Simulation summary

Pu3HfO7 (Cmcm, #63); DFT-r2SCAN; formation energy -3.61 eV/atom
La2Ir4CuAs3 (P-4m2, #115); DFT-r2SCAN; nearest neighbours (Ir–As) 2.40 Å; nearest neighbours (Ir–Cu) 2.48 Å; nearest neighbours (La–Ir) 3.21 Å
ZrP2O6F2 (P-3m1, #164); r²SCAN+rVV10; mean electron effective mass 1.20 m_e
La2RhCu3As4 (P-4m2, #115); DFT-r2SCAN; formation energy -0.79 eV/atom
MnAs2S4 (C2/m); DFT-HSE06; computed band gap 1.59 eV
Ag7Au2In2 (C2/m); DFT-r2SCAN; electrons per atom (filled shells, Ag 4d) 9.8; band centre from the Fermi level (filled shells, Ag 4d) -4.86 eV; electrons per atom (filled shells, Au 5d) 9.8; band centre from the Fermi level (filled shells, Au 5d) -4.48 eV; electrons per atom (filled shells, In 5s) 1.4; band centre from the Fermi level (filled shells, In 5s) -5.78 eV
Ca6In2NS (Fm-3m); r²SCAN+rVV10; field gradient Vzz (Ca) -6.42 ×10²¹ V/m²; field gradient's asymmetry (Ca) 0.00; quadrupole coupling size (Ca) 6.34 MHz; highest NQR line (Ca) 1.36 MHz; field gradient Vzz (In) 0.051 ×10²¹ V/m²; field gradient's asymmetry (In) 0.00
FrK2I3 (P-3m1, #164); r²SCAN+rVV10; nearest neighbours (K–I) 3.53 Å; nearest neighbours (Fr–I) 3.86 Å
Y2NiZn2 (C2/m, #12); DFT-r2SCAN (remark: metallic, and in good metals electrons carry most of the heat); bulk over shear modulus 4.20; longitudinal sound speed 4.03 km/s; transverse sound speed 1.71 km/s; mean sound speed 1.94 km/s; Debye temperature 212 K; minimum lattice thermal conductivity 0.56 W/(m K)
La2RhAu3Zn4 (P-4m2, #115); DFT-r2SCAN; formation energy -0.60 eV/atom
ScCoRh2C (P4/mmm); DFT-r2SCAN; states at the Fermi level per eV per atom of its element (Sc 3d) 0.046; states at the Fermi level per eV per atom of its element (Co 3d) 0.44; states at the Fermi level per eV per atom of its element (Rh 4d) 0.35; states at the Fermi level per eV per atom of its element (C 2p) 0.095
IrPdZnAl (P4mm, #99); DFT-r2SCAN; width of hyperbolic range 0.00 eV; mean interband ε2 from 800 to 2500 nm 18